Computed values

## amorphous InGaZnO4 of low density (5.24 g/cm³), O atom (bonded to 3 In and 1 Zn; 2.74 Å from the defect) at an O vacancy holding one H (charge -1; as H on metal; the missing O was bonded to 2 In and 2 Zn; nearest metals In at 1.7 Å, Zn at 1.8 Å, In at 2.1 Å, Zn at 2.3 Å and Ga at 3.4 Å)
LAK on r²SCAN geometries results
remark: such values missed their lab check; a learned potential made the glass; it may ionize in a larger cell; metals trap two of the electrons, and in HSE06 such forms are almost never as stable as charge +1
C_Q(¹⁷O): 1.87 MHz